Computed values

crystal & space group & functional & result \\
\hline
URb$_{2}$I$_{2}$Br$_{4}$ & #12 & HSE06 & calculated band gap E$_{g}$ 2.89 eV \\
NiFe$_{5}$Ti$_{6}$ & #65 & r²SCAN & 3d-projected electron count per Ti site in the occupied bands 2.9; occupied Ti 3d band center relative to the Fermi level -2.19 eV; 3d-projected electron count per Fe site in the occupied bands 6.9; occupied Fe 3d band center relative to the Fermi level -1.94 eV; 3d-projected electron count per Ni site in the occupied bands 8.7; occupied Ni 3d band center relative to the Fermi level -2.87 eV \\
Sn$_{3}$PdLa & #107 & r²SCAN & volume-specific absorption cross-section σ$_{abs}$/V of a small sphere in H₂O (400–700 nm) 13 μm²/μm³; volume-specific absorption cross-section σ$_{abs}$/V of a small sphere in H₂O (700–1350 nm) 4.0 μm²/μm³ \\
Ir$_{6}$TiZr$_{5}$ & #12 & r²SCAN & formation energy from the elements -0.98 eV per atom \\
CuDySb$_{2}$ & #129 & r²SCAN & DOS at the Fermi level (SOC included) 0.31 per eV per atom \\
Rb2KInF6 & P21/c & r²SCAN & E above hull 0.0 meV/atom; atomization energy per atom 4.00 eV per atom; mass density 3.88 g/cm3 \\
K$_{3}$H$_{5}$P$_{4}$O$_{14}$ & #15 & r²SCAN & electron effective mass at 8° from the normal to the bc plane 0.50 m_0; b-axis electron effective mass 0.53 m_0; m$_{e}$* (8° from [001]) 0.57 m_0 \\
C10H22I2N10NiS2 & P-1 & r2SCAN+rVV10 & 3d-projected electron count per Ni site in the occupied bands 8.3; occupied Ni 3d band centre relative to the VBM -1.59 eV; 2p-projected electron count per C site in the occupied bands 2.8; occupied C 2p band centre relative to the VBM -5.51 eV; 2p-projected electron count per N site in the occupied bands 3.6; occupied N 2p band centre relative to the VBM -5.81 eV \\
Rb$_{5}$AgO$_{5}$C & #25 & r2SCAN+rVV10 & E above hull 57 meV/atom; atomization energy per atom 3.88 eV per atom; mass density 3.63 g/cm3 \\
CsI$_{2}$ & #12 & r2SCAN+rVV10 & mean Bader atomic volume of cesium 40.2 Å³; mean Bader atomic volume of iodine 53.8 Å³ \\
Nb$_{3}$BaO$_{7}$N & #8 & r2SCAN with spin–orbit coupling & valence-band spin splitting 0.00 meV; conduction-band spin splitting Δ$_{c}$ 0.00 meV; SOC-induced spin-splitting parameter α (conduction band) 0.05 eV Å \\
SmNaS$_{2}$ & #166 & r²SCAN & K$_{0}$ 47 GPa \\